Calculated properties

Calculations on the reaction Mo(acac)3(g) + 15/16 Si2H6(g) → Mo(s) + 15/8 SiH3OC(CH3)(CHC(CH3)(O))(g) + 9/16 CH2CCHCCH(g) + 9/16 CH3CHO(g) + 27/16 HCHO(g) (acac: acetylacetonate) with ωB97M-V with measured sublimation enthalpies (remark: this method missed its lab check) yield a reaction enthalpy at 298 K of 3.75 eV.
Calculations on the gas-to-solid reaction forming one W(s) from WBr5(g) and 5/2 CH3CH2OH(g), with 5/2 CH3CHO(g) and 5 HBr(g) as by-products with ωB97M(2) with measured sublimation enthalpies (remark: the same calculation in ωB97M-V missed its lab check) yield a reaction enthalpy at 298 K of 2.52 eV.